Computed values

crystal	symmetry	functional	ρλ product along the least favorable axis [×10⁻¹⁶ Ω m²]
DyPt4In4	P6_3/mmc	r²SCAN	51.0